DFT results

At the B2GP-PLYP-D3(BJ)//ωB97X-D3(BJ) level, the gas-phase dissociation Hdmpd → CH3CCHC(CH2)CH3 + CH3 (parent molecule: 2,4-dimethyl-1,3-pentadiene) (remark: not checked against measurements) shows a dissociation energy at 0 K of 4.02 eV.
According to transition-state theory on optB88-vdW//r²SCAN+rVV10, the reaction O-[C3H9Si]* + HfCpCl3 → O-Hf(C5H5)Cl2* + [C3H9Si]Cl (HfCpCl3 = trichloro(cyclopentadienyl)hafnium) at a full inhibitor layer of (dimethylamino)trimethylsilane (bound by SiMe3(NMe2) + H* → SiC3H9* + C2H7N; 2.5 per nm²) on a-HfO2 (6.7 OH/nm²) (1.19 nm² supercell, gas pressure 10 Pa) (remark: not checked against measurements; from a constrained structure, not a true saddle; one patch of a glass that a learned potential made; the products lie above the transition state; with estimated vibrations) has an Arrhenius activation energy for reaction from the adsorbed state (250 °C) of 0.72 eV, a log10[k(250 °C)/s⁻¹] for the adsorbed precursor state reacting of 5.0 and a log10 γ (γ = reaction probability per collision) at 250 °C of -4.8.
At the r2SCAN level, an O atom (bonded to 2 Ga and 2 Zn; 2.95 Å from the defect) at interstitial H (charge -1; as a hydroxyl; nearest metals Ga at 2.4 Å, Zn at 2.5 Å, Zn at 2.5 Å, Zn at 2.6 Å and Zn at 3.0 Å) in amorphous Ga-Zn-O with Ga:Zn = 1:2 (remark: not checked against measurements; a learned potential made the glass; it may ionize in a larger cell; metals trap two of the electrons, and in HSE06 such forms are almost never as stable as charge +1; without the cell's charged background, about 0.2 eV higher per unit of positive charge; with the core hole its sign may differ) shows an initial-state O 1s core-level binding energy shift relative to the O average in the defect-free film of 0.12 eV and a change in the atom's initial-state O 1s binding energy on introducing the defect of -0.09 eV.
According to PBEsol, the polar Pca2₁ phase of ZrO2 with 6.25 cat.% Gd and compensating vacancies on 1.56% of O sites (biaxially strained (0%) (001) film, single Zr30Gd2O63 SQS, coherent polarization reversal, O-crossing path through Pbcm (cation planes traversed)) (remark: the same calculation in r2SCAN+rVV10 missed its lab check; real films switch at far lower fields) has an ideal coercive field from the steepest point of the switching energy profile, forward of 16.4 MV/cm and an intrinsic coercive field from the maximum slope of the switching path, backward of 15.0 MV/cm.